DFT results

r2SCAN+U predicts that TiSnVO6 (P42nm) has a shear modulus of 110 GPa and a modulus of elasticity of 282 GPa.
r2SCAN meta-GGA predicts that InAl(PO4)2 (C2/m, monoclinic) has an ion-clamped dielectric constant (r²SCAN) of 2.95.
r2SCAN meta-GGA predicts that Ta3Hg (P4/nmm, tetragonal) has a density of 16.42 g cm⁻³, a formation energy ΔE_cp relative to the most competing phases of 140 meV per atom, a cohesive energy (E_coh) of 5.95 eV per atom and an electronic density of states at the Fermi level N(E_F) of 0.56 per eV per atom.
r2SCAN meta-GGA predicts that the (20-3) surface of Sc3TeS (P21/m, monoclinic) has a work function Φ of 3.1 eV.
r2SCAN meta-GGA predicts that the (10-2) surface of SnSi9 (P2/c, monoclinic) has a γ_surf of 1.4 J/m².
the study of a defect (r2SCAN+rVV10, against HSE06's band edges) gives Cd on In's site in InGa2Te3 (C2/m) a formation energy of the defect with the Fermi level at mid-gap, under growth conditions that favour it of 0.42 eV.
r2SCAN meta-GGA gives Li3CoSn2O8 (P-1, triclinic) a bulk modulus B_0 of 90 GPa.
r2SCAN+D4 predicts that YGaSe2 (R-3m, rhombohedral) has an average volume per atom of 27 A^3/atom.
revTPSS predicts that Yb3InO (Pm-3m, cubic) has a maximum local magnetic moment of 0.25 μ_B, a magnetic polarization J of 0.10 T, a Fermi-level spin polarization magnitude of 91 % and an energetic preference for ferromagnetism over the lowest-lying alternative ordering of 9 meV per magnetic atom.
r2SCAN+D4 gives Ra5Hg3Sb (Cmmm, orthorhombic) an energy cost of exfoliation per unit area (ΔE_exf) of 33.4 meV/Å² and an exfoliation energy without dispersion correction of 28.0 meV/Å².
r2SCAN meta-GGA gives MgSc2Si2O8 (P21/c, monoclinic) an average volume per atom of 12 A^3/atom.
SCAN predicts that pyrochlore Tl2Rh2O7 has a net spin moment of 0.2 μ_B/atom.
r2SCAN meta-GGA predicts that Sr4Ru7Sb8 (Pmma, orthorhombic) has a shear modulus of 42 GPa and a modulus of elasticity of 108 GPa.
r2SCAN meta-GGA gives LiGd2SiB3O10 (Pc, monoclinic) a calculated E_g of 4.7 eV.
HSE06 hybrid DFT predicts that BiW2Se3SBr2Cl (P1, triclinic) has a calculated smallest direct gap of 1.04 eV.
HSEsol gives Ag16PbMg8Ge7Se32 (P-4, tetragonal) a calculated band gap in the presence of spin-orbit coupling of 1.22 eV, a density of 5.28 g cm⁻³ and a formation energy ΔE_cp relative to the most competing phases of 21 meV per atom.